DFT results

Within r²SCAN, Sc6CN2 [#12] is found to have an unscreened Drude plasma energy of 2.87 eV, a lowest principal unscreened plasma frequency of 1.45 eV, a lowest-energy plasmon of 12.51 eV, a solar absorptance of an opaque sample of 56 %, a luminous transmittance of a 10 nm thick film of 50 % and a spectral extent of optical hyperbolicity of 0.01 eV.
La3Mg2Ga [#65] was studied in r²SCAN, where its unscreened Drude plasma energy equals 2.48 eV, its lowest principal unscreened plasma frequency equals 2.00 eV, its lowest-energy plasmon equals 10.70 eV, its plasmonic FOM (−Re ε/Im ε) at 633 nm equals 0.25, its solar absorptance of an opaque sample equals 39 % and its luminous transmittance of a 10 nm thick film equals 23 %.
Within r²SCAN, TiCoPtAl [F-43m] is found to have an unscreened Drude plasma energy of 1.75 eV, a lowest-energy plasmon of 17.31 eV, an interband absorption onset energy of 0.73 eV, a solar absorptance of an opaque sample of 50 %, a luminous transmittance of a 10 nm thick film of 17 % and a mean imaginary part of the interband dielectric function from 800 to 2500 nm of 13.
ordered BaPd3Sn0.5Si0.5 [#12] was studied in r²SCAN, where its unscreened Drude plasma energy equals 3.30 eV, its lowest principal unscreened plasma frequency equals 3.17 eV, its lowest-energy plasmon equals 10.36 eV, its solar absorptance of an opaque sample equals 48 %, its luminous transmittance of a 10 nm thick film equals 27 % and its spectral extent of optical hyperbolicity equals 0.00 eV.
Ta4WIr5 [#123] was studied in r²SCAN, where its unscreened Drude plasma energy equals 7.23 eV, its lowest principal unscreened plasma frequency equals 6.47 eV, its lowest-energy plasmon equals 14.64 eV, its solar absorptance of an opaque sample equals 39 %, its luminous transmittance of a 10 nm thick film equals 18 % and its spectral extent of optical hyperbolicity equals 0.00 eV.
Within r²SCAN, Y4Ge5Si2 [P2/m] is found to have an unscreened Drude plasma energy of 3.73 eV, a lowest principal unscreened plasma frequency of 2.88 eV, a lowest-energy plasmon of 15.40 eV, a plasmonic FOM (−Re ε/Im ε) at 633 nm of 0.23, a solar absorptance of an opaque sample of 38 % and a luminous transmittance of a 10 nm thick film of 21 %.
AgTeF6 [#163] was studied in r²SCAN, where its unscreened Drude plasma energy equals 2.09 eV, its lowest principal unscreened plasma frequency equals 1.88 eV, its lowest-energy plasmon equals 1.10 eV, its interband absorption onset energy equals 1.21 eV, its extent of the optically clear region above the plasmon energy equals 0.11 eV and its plasmonic FOM (−Re ε/Im ε) at 633 nm equals 0.33.
Ca5Ga4 [#12] was studied in r²SCAN, where its unscreened Drude plasma energy equals 2.56 eV, its lowest principal unscreened plasma frequency equals 2.00 eV, its lowest-energy plasmon equals 11.85 eV, its plasmonic FOM (−Re ε/Im ε) at 633 nm equals 0.31, its solar absorptance of an opaque sample equals 45 % and its luminous transmittance of a 10 nm thick film equals 33 %.
Sr3Pd20Ge6 [#225] was studied in r²SCAN, where its unscreened Drude plasma energy equals 3.13 eV, its lowest-energy plasmon equals 23.04 eV, its plasmonic FOM (−Re ε/Im ε) at 633 nm equals 0.35, its solar absorptance of an opaque sample equals 44 %, its luminous transmittance of a 10 nm thick film equals 34 % and its mean imaginary part of the interband dielectric function from 800 to 2500 nm equals 31.
Sc3Zr3PdTe2 [#189] was studied in r²SCAN, where its unscreened Drude plasma energy equals 3.04 eV, its lowest principal unscreened plasma frequency equals 1.93 eV, its lowest-energy plasmon equals 16.17 eV, its plasmonic FOM (−Re ε/Im ε) at 633 nm equals 0.02, its solar absorptance of an opaque sample equals 45 % and its luminous transmittance of a 10 nm thick film equals 31 %.
Ba2CaPt4Ga3 [P-4m2] was studied in r²SCAN, where its unscreened Drude plasma energy equals 3.86 eV, its lowest principal unscreened plasma frequency equals 3.15 eV, its lowest-energy plasmon equals 11.97 eV, its plasmonic FOM (−Re ε/Im ε) at 633 nm equals 0.30, its solar absorptance of an opaque sample equals 44 % and its luminous transmittance of a 10 nm thick film equals 41 %.
Within r²SCAN, SrAgAl3 [#107] is found to have an unscreened Drude plasma energy of 5.46 eV, a lowest principal unscreened plasma frequency of 5.27 eV, a lowest-energy plasmon of 12.31 eV, a plasmonic FOM (−Re ε/Im ε) at 633 nm of 0.28, a solar absorptance of an opaque sample of 39 % and a luminous transmittance of a 10 nm thick film of 26 %.
Zr6ON [#163] was studied in r²SCAN, where its unscreened Drude plasma energy equals 2.05 eV, its lowest principal unscreened plasma frequency equals 1.81 eV, its lowest-energy plasmon equals 14.08 eV, its solar absorptance of an opaque sample equals 45 %, its luminous transmittance of a 10 nm thick film equals 23 % and its spectral extent of optical hyperbolicity equals 0.00 eV.
Within r²SCAN, PdPtZn3Sn2 [P63/mmc] is found to have an unscreened Drude plasma energy of 5.87 eV, a lowest principal unscreened plasma frequency of 4.84 eV, a lowest-energy plasmon of 13.61 eV, a plasmonic FOM (−Re ε/Im ε) at 633 nm of 0.47, a solar absorptance of an opaque sample of 33 % and a luminous transmittance of a 10 nm thick film of 25 %.
Sc2IrAuC [#123] was studied in r²SCAN, where its unscreened Drude plasma energy equals 4.02 eV, its lowest principal unscreened plasma frequency equals 3.69 eV, its lowest-energy plasmon equals 10.70 eV, its solar absorptance of an opaque sample equals 47 %, its luminous transmittance of a 10 nm thick film equals 34 % and its spectral extent of optical hyperbolicity equals 0.00 eV.
Within r²SCAN, Ti2CrCu [#123] is found to have an unscreened Drude plasma energy of 4.40 eV, a lowest-energy plasmon of 15.13 eV, a solar absorptance of an opaque sample of 46 %, a luminous transmittance of a 10 nm thick film of 23 %, a spectral extent of optical hyperbolicity of 0.00 eV and a mean imaginary part of the interband dielectric function from 800 to 2500 nm of 23.
Within r²SCAN, YCoSi [P4/nmm] is found to have an unscreened Drude plasma energy of 2.33 eV, a lowest-energy plasmon of 16.44 eV, a solar absorptance of an opaque sample of 50 %, a luminous transmittance of a 10 nm thick film of 32 % and a mean imaginary part of the interband dielectric function from 800 to 2500 nm of 30.
Within r²SCAN, La2Rh3CuGe4 [#115] is found to have an unscreened Drude plasma energy of 4.18 eV, a lowest principal unscreened plasma frequency of 2.55 eV, a lowest-energy plasmon of 15.27 eV, a plasmonic FOM (−Re ε/Im ε) at 633 nm of 0.37, a solar absorptance of an opaque sample of 40 % and a luminous transmittance of a 10 nm thick film of 40 %.
Sr5MgIn4 [#123] was studied in r²SCAN, where its unscreened Drude plasma energy equals 4.64 eV, its lowest principal unscreened plasma frequency equals 3.76 eV, its lowest-energy plasmon equals 9.92 eV, its plasmonic FOM (−Re ε/Im ε) at 633 nm equals 0.59, its solar absorptance of an opaque sample equals 34 % and its luminous transmittance of a 10 nm thick film equals 37 %.
YZrTe4 [#10] was studied in r2SCAN+rVV10, where its unscreened Drude plasma energy equals 3.06 eV, its lowest principal unscreened plasma frequency equals 2.56 eV, its lowest-energy plasmon equals 16.43 eV, its solar absorptance of an opaque sample equals 62 %, its luminous transmittance of a 10 nm thick film equals 42 % and its spectral extent of optical hyperbolicity equals 0.00 eV.
Within r²SCAN, Sc2WRu3 [#65] is found to have an unscreened Drude plasma energy of 4.07 eV, a lowest principal unscreened plasma frequency of 3.09 eV, a lowest-energy plasmon of 12.25 eV, a solar absorptance of an opaque sample of 43 %, a luminous transmittance of a 10 nm thick film of 14 % and a spectral extent of optical hyperbolicity of 0.00 eV.
TmCuGe [#194] was studied in r²SCAN, where its unscreened Drude plasma energy equals 2.96 eV, its lowest principal unscreened plasma frequency equals 1.98 eV, its lowest-energy plasmon equals 15.27 eV, its plasmonic FOM (−Re ε/Im ε) at 633 nm equals 0.16, its solar absorptance of an opaque sample equals 46 % and its luminous transmittance of a 10 nm thick film equals 29 %.
Within r²SCAN, Ca2Mg3Cu [P63/mmc] is found to have an unscreened Drude plasma energy of 4.48 eV, a lowest principal unscreened plasma frequency of 4.37 eV, a lowest-energy plasmon of 10.35 eV, a plasmonic FOM (−Re ε/Im ε) at 633 nm of 2.0, a solar absorptance of an opaque sample of 22 % and a luminous transmittance of a 10 nm thick film of 46 %.
Zn6Ga12Sn [#166] was studied in r²SCAN, where its unscreened Drude plasma energy equals 6.20 eV, its lowest principal unscreened plasma frequency equals 6.15 eV, its lowest-energy plasmon equals 13.49 eV, its plasmonic FOM (−Re ε/Im ε) at 633 nm equals 1.4, its solar absorptance of an opaque sample equals 14 % and its luminous transmittance of a 10 nm thick film equals 11 %.